Computed values

1. reaction RhCl3* + B* → RhCl2* + BCl* on the Rh(111) surface: harmonic transition-state theory on RPBE//rev-vdW-DF2 log10 of the forward rate coefficient in s⁻¹ per surface site at 200 °C, for unit coverages of the reactants 7.3, log10 of the forward rate coefficient in s⁻¹ per surface site at 300 °C, for unit coverages of the reactants 8.2, log10 of the forward rate coefficient in s⁻¹ per surface site at 400 °C, for unit coverages of the reactants 8.8, log10 k_b (s⁻¹ per site, unit coverages) at 300 °C 0.6
2. the reaction Al(CH3)I2* → Al(CH3)I* + I* on Mo(110): harmonic transition-state theory on optB88-vdW//rev-vdW-DF2 (remark: the same calculation in rev-vdW-DF2 missed its lab check on barriers; a bond is so stretched that an adsorbate may be little more than its pieces; a pose with a barely broken bond is lower; the path may not begin at the reactant's pose) log10 of the forward rate constant in s⁻¹ at 200 °C -19.8, log10 of the forward rate constant in s⁻¹ at 300 °C -14.1, log10 of the forward rate constant in s⁻¹ at 400 °C -10.1